First-principles data

Calculations on manganese bismuth selenide (Bi2MnSe4) [C2/m, no. 12] with r2SCAN+rVV10 yield a net magnetization of 0.00 μB/atom.

Calculations on LiLa2Ge3 [Fmmm] with r2SCAN+rVV10 yield a net magnetization of 0.00 μB/atom.

Calculations on pyrochlore yttrium ruthenate with r2SCAN+U (remark: the magnetic order is undecided) yield a net magnetization of 0.00 μB/atom.

With r2SCAN, we obtain for lutetium metaphosphate (LuP3O9) [Cc, no. 9] a net magnetization of 0.00 μB/atom.